With r2SCAN+D4, we obtain for Mg4ZnSSeTe3 (space group Cm) a computed bandgap energy of 2.05 eV.
Calculations on Pb3GeSn2S2Se4 (space group Amm2) with mBJ yield a computed bandgap energy of 0.43 eV.
Calculations on TiGe (space group P6_3/mmc) with GGA-PBEsol yield a computed bandgap energy of 0.00 eV.
With WC, we obtain for Au2HgSiTe4 (space group I-42m) a computed bandgap energy of 0.00 eV.